MnMoS₄ (Cmm2); r2SCAN+rVV10; total magnetic moment per atom: 0.00 μB/atom
BaSrZn₃ (Cmcm); r2SCAN+rVV10; resistivity × MFP, worst axis: 35.2 ×10⁻¹⁶ Ω m²
Ba₂SrNbO₆ (P2₁/c); HSE06; size of the largest magnetic moment inside any oxygen atomic sphere: 0.26 Bohr magnetons
Sr₂YbPaO₆ (R3̄m); r2SCAN shifted to the HSE06 gap; n(0): 1.79; optical dielectric constant: 3.21; n(589 nm): 1.81; double refraction at long wavelengths: 0.029; birefringence Δn at 589 nm: 0.030; reciprocal dispersive power: 63
Sr3Pd4Zn4 (Immm); r²SCAN; occupation n_4d per Pd atom: 9.7; occupied Pd 4d band center relative to the Fermi level: -2.93 eV; occupation n_3d per Zn atom: 10; occupied Zn 3d band center relative to the Fermi level: -7.35 eV
Sr3Pd2Sb3 (Cmcm); r2SCAN+rVV10; Sr-4d N(E_F) per eV per Sr atom: 0.18; Pd-4d N(E_F) per eV per Pd atom: 0.24; Sb-5s N(E_F) per eV per Sb atom: 0.019; Sb-5p N(E_F) per eV per Sb atom: 0.34
Ni₂CoSbO₆ (P1); HSE06; size of the largest magnetic moment inside any cobalt atomic sphere: 3.04 Bohr magnetons; size of the largest magnetic moment inside any nickel atomic sphere: 1.71 Bohr magnetons; size of the largest magnetic moment inside any oxygen atomic sphere: 0.20 Bohr magnetons
SrLa₂In₉ (P4/mmm); r²SCAN; spectral reflectance R(λ) at 450 nm: 72 %; spectral reflectance R(λ) at 550 nm: 77 %; spectral reflectance R(λ) at 633 nm: 77 %; spectral reflectance R(λ) at 650 nm: 77 %